Simulation summary

- WTaSi₄ (Cmmm), (010) surface, 4.0 Å thick film: DFT (PBE) WF 4.39 eV